formula	space group	system	method	remark	theoretical energy gap [eV]	experiment
Ti3Cu2Al2	I4mm, tetragonal	-1.5% equibiaxial strain in (001)	r²SCAN	-	0.00	-
BaCaHf2O6	Fm-3m	-	LDA	-	3.53	-
Mn2Te3	R-3, rhombohedral	-	AM05	-	0.00	-
Li2PbNAs	P4/mmm, tetragonal	-1% equibiaxial strain in (001)	WC	-	0.00	-
V2InC	P63/mmc	-1.5% uniaxial strain along [1-100]	GGA-PBEsol	-	0.00	-
InSn	Pm-3m	-	PBEsol+SOC	-	0.00	InSn (phase not stated): band gap = 0 eV (a metal, no gap)
BiSbTe3	R3m, rhombohedral	-	rev-vdW-DF2	doubtful: the gap is so narrow that the bands may be crossed or inverted	0.05	-
fluorite TiO2	-	-	HSEsol	-	2.58	TiO2 (anatase, I41/amd): band gap = 3.2 eV (bulk value)
SiO2	I41/amd, tetragonal	-	GW (G₀W₀@PBE)	-	8.97	SiO2 (quartz, P3121): band gap = 9.0 eV (approximate)
B2NAs	P-4m2, tetragonal	-	HSE03	-	0.48	-
AgAuF4	I4/mcm, tetragonal	-1% equibiaxial strain in (001)	PBE0@PBE	-	3.78	-
ordered Sn0.1Si0.4Ge0.5	I-4m2, tetragonal	+0.5% uniaxial strain parallel to [110]	TPSS	-	0.21	-